First-principles data

Formula, Space group, Functional, Result
CaBr2·4H2O, "P-1, #2", r²SCAN+rVV10, mean Bader basin volume (Ca) 12.6 Å³; mean Bader basin volume (O) 16.9 Å³; mean Bader basin volume (H) 2.1 Å³; mean Bader basin volume (Br) 36.3 Å³
AgV2O10P2, "P21/c, #14", r²SCAN+U, formation energy -2.24 eV per atom
leonardsenite (MgAlF5·2H2O), -, r2SCAN, bulk over shear modulus 1.63; longitudinal sound speed 7.15 km/s; transverse sound speed 4.15 km/s; mean sound speed 4.61 km/s; Debye temperature 655 K; minimum lattice thermal conductivity 2.0 W/(m K)
PtRuTa2, "P4/mmm, #123", r2SCAN, states at Fermi level with spin-orbit coupling 0.72 per eV per atom; cohesive energy with spin-orbit coupling 7.08 eV/atom